Simulation summary

Ge4S3Se (space group P-1), Se on the S site, Wyckoff 2i, x = 0.19, y = 0.21, z = 0.66, growth conditions giving the defect its lowest formation energy by r²SCAN+rVV10 with HSE06 band edges → formation energy with Fermi level at valence band top (charge 0) 0.02 eV
BeCs2F4 (space group P21/c) by r²SCAN → volume 20.4 Å³/atom
Ca4Nb2O9 (space group P21/c), Ca monovacancy, 4e site (0.41, 0.05, 0.16) by r²SCAN with HSE06 band edges (remark: By its imaginary polar vibration the perfect crystal would distort at 0 K, and these numbers are for the undistorted form) → unpaired electrons (charge +4) 0.00, unpaired electrons (charge +3) 1, unpaired electrons (charge +2) 0.00, unpaired electrons (charge -1) 1, unpaired electrons (charge -2) 0.00
STi (space group P-6m2), S diffusing interstitially, path: the easiest that leads in all three directions by r²SCAN on a learned potential's paths → migration barrier in all three directions 2.09 eV
CoK6S4 (11-20) surface (space group P63mc), terminated by K over KS, from the bulk band edges by r²SCAN+rVV10 → electron affinity 0.60 eV
cinnabar-type HgSe (space group P3221), (10-10) surface, ending in Se over Hg by r²SCAN+rVV10 → outer atoms move out from slab middle (Se) 0.10 Å
Ga0.875Mo0.125N (space group P63mc), random alloy by r²SCAN → mean nearest neighbour distances (Ga–N) 1.95 Å, mean nearest neighbour distances (Mo–N) 2.10 Å
CCdN2 (10-14) surface (space group R-3m), terminated by N over CdC by r²SCAN → filled surface states above valence top 0.14 eV, empty surface states below conduction bottom 0.30 eV, tensile surface stress averaged over directions 0.0 N/m
Ca2O3Sr (space group P-3m1), Ni replacing Ca by r²SCAN with HSE06 band edges → transition level above valence band (-1/-2) 4.50 eV, transition level below conduction band (-1/-2) 0.50 eV
Ba3CaSi2 (011) surface (space group Ibam), terminated by Si over Ba by r²SCAN → outer atoms move out from slab middle (Si) -0.48 Å
Cd4Se3Te (11-20) surface (space group R3m), terminated by Cd4Se3Te over Cd4Se3Te by r²SCAN+rVV10 → surface energy 0.41 J/m2
SSe (010) surface (space group Fddd), terminated by S over 2 Se by r²SCAN+rVV10 → outer atoms move out from slab middle (S) -0.03 Å
CaFeGaO4 (space group Cmcm), (010) surface, ending in half a plane of O over FeGa, from the bulk band edges by HSE06 → ionization potential 8.83 eV
B6Dy2Ni3 (010) surface (space group Cmmm), terminated by a half-occupied layer of Dy over Dy and, on the other side, terminated by a half-occupied layer of Dy over 2 B by r²SCAN → mean surface energy 2.70 J/m², mean tensile surface stress averaged over directions -0.9 N/m
MnSe2 (space group R-3m) by r²SCAN+rVV10 → layer net moment 3 μB per formula unit, layer thickness between outermost nuclei 2.80 Å, layer strain when freed -0.2 %, layer spacing in the crystal 5.94 Å, shortest contact between layers 3.74 Å
3R-NbS2 (0001) surface (space group R3m), terminated by S over Nb, from the bulk band edges by r²SCAN+rVV10 → ionization potential 6.26 eV
CsF6Ni2 (110) surface (space group Fd-3m), terminated by a half-occupied layer of F over Ni and, on the other side, terminated by a half-occupied layer of F over CsNiF2 by r²SCAN → mean surface energy 0.75 J/m², mean tensile surface stress averaged over directions 0.2 N/m
BaO5Ti2 (space group Pnma), F replacing O, 4c lattice site at (0.1, 0.25, 0.92) in reduced coordinates by r²SCAN with HSE06 band edges (remark: further charges may be stable) → transition level above valence band (+1/0) 3.83 eV, transition level below conduction band (+1/0) 0.70 eV
powellite (CaMoO4), (001)-oriented surface, terminated by 2 O over CaMo, from the bulk band edges by HSE06 → electron affinity 3.67 eV
AlC2Ta3 MAX phase, dilute P dopant by r²SCAN (remark: it replaces Al) → heat of solution at saturation 2.01 eV, change of volume -3.7 Å³ per solute atom
bixbyite In2O3 (space group Ia-3), Hf on In's site next to interstitial F by HSE06 (remark: Hf_In–F_i can rearrange into a lower defect; F_i can rearrange into a lower defect) → binding energy (positive if they attract) (Fermi level at mid-gap) 0.76 eV, binding energy (positive if they attract) (Fermi level at the conduction band's bottom) 0.76 eV, binding energy (positive if they attract) (between neutral defects) 2.38 eV
Mg3SeTe2 (space group Cc), Eu replacing Mg, 4a position with (x, y, z) = (0, 0.07, 0) by r²SCAN+rVV10 with HSE06 band edges → transition level above valence band (+1/0) 0.63 eV, transition level below conduction band (+1/0) 2.57 eV
N3Rb2 (space group Fdd2) by r²SCAN+rVV10 → layer spacing in the crystal 8.11 Å, shortest contact between layers 5.13 Å
Ag2PSe3 (space group P212121), O replacing Se, 4a position with (x, y, z) = (0.24, 0.2, 0.79) by r²SCAN with HSE06 band edges → transition level above valence band (0/-2) 1.40 eV, transition level below conduction band (0/-2) 0.48 eV